β-phase Si3N4 (0001) surface with areal densities of 6.0 NH2/nm² and 6.0 NH/nm², band of the antisymmetric N-H stretch of hydrogen-bonded NH2 bonded to Si (one mode per cell) at the reacting site after the step N-H* + HfCp(NMe2)3 → N-Hf(C5H5)(NMe2)2* + HNMe2, cell covering 1.5 square nanometres / rev-vdW-DF2 (remark: such values missed their lab check in r2SCAN+rVV10; the product may have lower forms) / harmonic normal-mode frequency: 3451 1/cm
amorphous SiO2 with 4.1 OH per nm², gain peak (mostly the antisymmetric deformation of CH3 bonded to Si) in the infrared difference spectrum (after less before, reacting groups only, field normal to the surface, 20 cm-1 line width) of the step O-H* + SiMe3(OEt) → O-SiMe3* + EtOH, 1.5 nm² cell / r2SCAN+rVV10 (remark: such values missed their lab check in r2SCAN+rVV10; one small patch, and a learned potential made the glass; the product may have lower forms) / harmonic normal-mode frequency: 1450 1/cm
HfO2 (Pca21), interstitial H next to interstitial H, charge 0, C1 symmetry, local vibrational mode: the highest of 4, mainly a stretch of H-H / PBEsol at r2SCAN's lattice / mode frequency (harmonic): 3896 1/cm
(2×1)-reconstructed Si(001) with all other surface sites left bare, band of the bend of GeH bonded to three Si (2 modes per cell) at the reacting site before the step Cl* + H* → HCl(g) (at neighbouring atoms of two dimers in one row (Ge-Cl and Ge-H)), cell covering 2.4 square nanometres / rev-vdW-DF2 / ω_harm (intensity-weighted mean): 528 1/cm